Q: What does GGA-PBEsol give for the (010) surface of La6Te3SeS2 (space group C2/m) (19.3 Å film)?
A: The work function φ is 2.58 eV.

Task: estimate the r²SCAN result for CaY2As2 (space group P4/mbm).
Answer: average volume per atom 24.5 Å^3/atom

Task: estimate the GGA-PBEsol result for AuAsO4 (space group I-4).
Answer: C44 27.04 GPa, Voigt-Reuss-Hill Poisson ratio ν_VRH 0.242, longitudinal sound velocity vl (polycrystalline) 3.721 km s⁻¹, aggregate shear-wave velocity VS 2.171 km s⁻¹ and elastic Debye temperature θD 299.8 K

Task: estimate the MACE-MPA-0 (machine-learned potential) result for UPtIn (space group P-62m).
Answer: average volume per atom 21.8 Å^3/atom

Task: estimate the r2SCAN+rVV10 result for Mn_Fe (6-fold site) in Fe7Al4Ge6 (space group Im-3m) (1 of 14 replaced) (remark: doubtful).
Answer: density of states N(E) averaged over approximately EF ± 0.4 eV 0.467 states/eV per atom, spin polarization near EF -36.82 %, net μ_spin per cell 19.03 Bohr magnetons and maximum site-projected spin moment 2.403 Bohr magnetons

Task: estimate the GGA-PBEsol result for Mo_Nb in Rb2NbSeCl5 (space group I4mm) (1 of 4 replaced).
Answer: substitutional energy 2.21 eV

Task: estimate the GGA-PBEsol result for Si_Co× in Hf3Co4Si4 (space group Immm) (33-atom supercell).
Answer: mean outward displacement of first-shell atoms from the defect site 0.028 Å and maximum host-atom displacement 0.192 Å

Q: What does DFT-LDA give for V_Cl× in a sheet of AsSeCl (36-atom supercell)?
A: The calculated largest energy gap near the Fermi level is 1.016 eV and the calculated E_gap (HOMO-LUMO) is 0.000 eV.

Task: estimate the HSE result for V_Ti× (site 2 of 3) in Ti5Ga2N3 (space group R-3m) (40-atom supercell).
Answer: density of states N(E) averaged over approximately EF ± 0.4 eV 0.341 states/eV per atom

Q: What does r²SCAN give for As_Pd (4-fold site) in palladium silicide (space group P31m) (1 of 18 replaced)?
A: The substitutional energy is 3.32 eV.

Task: estimate the MACE-MPA-0 (machine-learned potential) result for YAgS2 (space group P212121).
Answer: GH 23.78 GPa, VRH Young's modulus 62.63 GPa and Voigt-Reuss-Hill Poisson ratio ν_VRH 0.317

Task: estimate the r²SCAN result for Rb2ScAgF6 (space group R-3).
Answer: cell length a 6.265 Å and unit-cell parameter c 15.05 Å

Q: What does GGA-PBEsol give for a (100)-oriented slab of Nb2In5 (~10 Å thick)?
A: The cell length a is 2.956 Å, the lattice constant b is 9.993 Å, the average nearest-neighbour interatomic distance is 2.879 Å and the thickness excluding van der Waals radii is 9.165 Å.

Q: What does GGA-PBEsol give for the InAl3As3Sb (010) surface (space group Cm) (8.3-Å-thick slab)?
A: The E_surf is 0.65 J/m^2.

Task: estimate the GGA-PBEsol result for the (101) surface of Pu2Pd2In (space group P4/mbm) (6.9 Å film) (remark: not the ground state).
Answer: work function φ 3.28 eV

Task: estimate the GGA-PBEsol result for Ti2W3 (space group R-3m).
Answer: average volume per atom 15.6 Å^3/atom